DFT results

formula & space group & case & theory & remark & result \\
\hline
alpha-germanium(II) selenide & No. 62 & zinc interstitial, using elemental reference phases for the atomic chemical potentials & HSE & a lower state may be missing; not checked against measurements & defect formation energy ΔHD,q (q = +2, EF = EV) -0.52 eV \\
silicon carbodiimide nitride (Si2CN4) & No. 41 & substitutional vanadium on the carbon site, using elemental reference phases for the atomic chemical potentials & HSE & a hybrid suits this metal reservoir poorly; not checked against measurements & defect formation energy ΔHD,q (q = -3, EF = EV) 14.25 eV; defect formation energy ΔHD,q (q = -4, EF = EV) 20.03 eV \\
hafnium zirconate (HfZrO4) & No. 65 & substitutional rhodium on the zirconium site, growth conditions chosen to minimise the dopant's formation energy, chemical potentials of -0.32 eV (Rh) and -8.68 eV (Zr) referenced to the elements & r2SCAN with HSE06 band edges & the host itself is unstable; the chemical potentials are unsure; not checked against measurements & defect formation energy ΔHD,q (q = -4, EF = EV) 16.33 eV; E_form (EF at midgap) 0.27 eV \\
InAlP2 & No. 115 & substitutional chromium on the indium site, growth conditions chosen to minimise the dopant's formation energy, chemical potentials of -0.4 eV (Cr) and 0 eV (In) referenced to the elements & r2SCAN with HSE06 band edges & not checked against measurements & defect formation energy ΔHD,q (q = +1, EF = EV) 0.99 eV; defect formation energy ΔHD,q (q = 0, EF = EV) 1.49 eV; defect formation energy ΔHD,q (q = -1, EF = EV) 2.76 eV; defect formation energy ΔHD,q (q = -2, EF = EV) 4.86 eV; E_form (EF at midgap) 1.49 eV \\
α-NbO2 & I41/a & Se on O's site, on the 16f site with 3 Nb neighbours at a mean 2.04 Å, in the growth that favours it most, with chemical potentials relative to the elements of -0.86 eV for Se and -3.52 eV for O & r2SCAN with HSE06 band edges & a lower state may be missing; not converged with the cell's size; not checked against measurements & defect formation energy ΔHD,q (q = 0, EF = EV) 3.02 eV \\
Ga3AlP4 & No. 215 & substitutional gadolinium on the aluminum site, ordered alloy, under the most favorable growth conditions for the defect, Δμ_Gd = -3.63 eV and Δμ_Al = -1.43 eV relative to the elemental phases & r2SCAN with HSE06 band edges & not converged with the cell's size; the guest's 4f shell is frozen; not checked against measurements & defect formation energy ΔHD,q (q = +1, EF = EV) 2.89 eV; defect formation energy ΔHD,q (q = 0, EF = EV) 2.67 eV; E_form (EF at midgap) 2.67 eV \\
Zn4SeS3 & P-43m & interstitial Mg, an ordered alloy, in the growth that favours it most, with chemical potentials relative to the elements of -1.39 eV for Mg & r2SCAN with HSE06 band edges & a lower state may be missing; the guest may have taken a host atom's site; not checked against measurements & defect formation energy ΔHD,q (q = 0, EF = EV) 3.78 eV \\
rhombohedral lanthanum aluminium oxide & - & substitutional beryllium on the lanthanum site, growth conditions chosen to minimise the dopant's formation energy, chemical potentials of -4.85 eV (Be) and -8.07 eV (La) referenced to the elements & r2SCAN with HSE06 band edges & not checked against measurements & defect formation energy ΔHD,q (q = +1, EF = EV) 3.79 eV; defect formation energy ΔHD,q (q = -1, EF = EV) 4.88 eV; E_form (EF at midgap) 2.22 eV \\